Simulation summary

PBEsol run on YAl2N3 (P2_1/m, No. 11) finished: ΔEf = -1.32 eV per atom
MS2 run on MgMnSeTe (Pmm2) finished: ΔEf = -0.79 eV per atom
PBEsol run on Zr2HfNb2N5 (R3m, No. 160) finished: ΔEf = -1.68 eV per atom
PBEsol run on CuCdSi (Fmmm) finished: ΔEf = 0.17 eV per atom
SCAN run on InGaAs2 (P3m1, No. 156) (remark: doubtful: it includes the strain energy of another functional's geometry) finished: ΔEf = -0.31 eV per atom
PBEsol run on RbAgAu6S4 (Cm) (remark: doubtful: it includes the strain energy of another functional's geometry) finished: ΔEf = -0.03 eV per atom
PBE+D3(BJ) run on PbMg2I6 (R3m, No. 160) finished: ΔEf = -1.21 eV per atom
PW91 run on Ta6AlSiC4 (P-6m2, No. 187) (remark: doubtful: it includes the strain energy of another functional's geometry) finished: ΔEf = -0.60 eV per atom
LDA run on In2GaSbAs2 (P3m1, No. 156) (remark: doubtful: it includes the strain energy of another functional's geometry) finished: ΔEf = -0.13 eV per atom
PET-OMat-S (machine-learned potential) run on Ag3Se2 (P-421m) finished: ΔEf = -0.05 eV per atom
PBE run on TaNb2N3 (Amm2, No. 38) (remark: doubtful: it includes the strain energy of another functional's geometry) finished: ΔEf = -1.16 eV per atom
PET-OMAD-S (machine-learned potential) run on Cu6GaSi (Pmm2) finished: ΔEf = -0.13 eV per atom